Computed values

rhombohedral LaNi3Al9 (space group R32), (10-11)-oriented surface, La termination above NiAl by r²SCAN → work function 3.40 eV
tetragonal GaVO4 (space group I-4), (112)-oriented surface, O termination above GaV, from the bulk band edges by r²SCAN → electron affinity 5.35 eV
hexagonal Bi2Nb3S6 (space group P6_3/mcm) by r²SCAN → calculated band gap with spin-orbit coupling 0.00 eV
tetragonal Mo2FeB2 (space group P4/mbm), (100)-oriented surface, a half layer of Fe termination above B by r²SCAN → work function 4.36 eV
alpha-AlAsO4, Cl-for-O substitution (Cl_O), 6c position, (x, y, z) = (0.12, 0.71, 0.79) by HSE06 → transition level above valence band (+1/-1) 4.26 eV, transition level below conduction band (+1/-1) 2.02 eV
monoclinic LiTa3O8 (space group C2/c), missing O atom (V_O), 8f (0.15, 0.05, 0.06), growth conditions giving the lowest defect formation energy by r²SCAN with HSE06 band edges (remark: further charges may be stable) → formation energy with Fermi level at valence band top (charge +2) -5.92 eV, formation energy with Fermi level at valence band top (charge +1) -2.10 eV, formation energy with Fermi level at valence band top (charge 0) 1.87 eV
I-Cu2WS4 (space group I-42m), Cu interstitial (Cu_i) by r²SCAN+rVV10 with HSE06 band edges → zero phonon line (hole capture at charge 0) 1.75 eV, relaxation energy (hole capture at charge 0) 0.03 eV, emission peak if radiative (hole capture at charge 0) 1.72 eV, emission width at 300 K (hole capture at charge 0) 0.09 eV
monoclinic Sc8Te3 (space group C2/m), (100)-oriented surface, ScTe (out of ScTe2) termination above Sc, Sc, Sc, Sc, Sc, Sc, Sc, ScTe, ScTe, Sc, Sc, Sc, Sc, Sc, Sc, Sc, ScTe2 and Te by r²SCAN → work function 3.51 eV
trigonal Sc3OCl7 (space group P3m1) by HSE06 → calculated layer band gap 4.97 eV
trigonal PbBPO5 (space group P3_121), (10-10)-oriented surface, O termination above O and PbP, from the bulk band edges by r²SCAN → ionization energy 8.29 eV
monoclinic Sc8As4S3 (space group C2/m), (110)-oriented surface, 3 Sc (out of 4 Sc) termination above As2S2 and, on the other side, Sc (out of 4 Sc) termination above As2S by r²SCAN → mean surface energy 1.44 J/m², mean tensile surface stress averaged over directions -0.5 N/m
alpha-CaF2, Ca interstitial (Ca_i) by HSE06 → zero phonon line (hole capture at charge +1) 8.42 eV, relaxation energy (hole capture at charge +1) 1.20 eV, mean phonon energy (hole capture at charge +1) 52 meV, lower bound on the Huang Rhys factor (hole capture at charge +1) 23.1, classical barrier to nonradiative capture (hole capture at charge +1) 10.80 eV, emission peak if radiative (hole capture at charge +1) 7.21 eV